{"compound": "the reaction CNC(CH3)NC* → CH3CNC* + CN* on Ru(10-15)", "method": "harmonic transition-state theory on RPBE//rev-vdW-DF2", "log10 of the forward rate constant in s⁻¹ at 200 °C": 7.3, "log10 of the forward rate constant in s⁻¹ at 300 °C": 8.3, "log10 of the forward rate constant in s⁻¹ at 400 °C": 9.1, "common logarithm of the rate constant of the back reaction in s⁻¹ per site, at 300 °C and unit coverages": 1.1}
{"compound": "*NH2NH → *NH2N + *H over Ni(111)", "method": "harmonic transition-state theory on RPBE//rev-vdW-DF2", "log10 of the forward rate constant in s⁻¹ at 200 °C": 4.8, "log10 of the forward rate constant in s⁻¹ at 300 °C": 6.5, "log10 of the forward rate constant in s⁻¹ at 400 °C": 7.7, "common logarithm of the rate constant of the back reaction in s⁻¹ per site, at 300 °C and unit coverages": 2.3}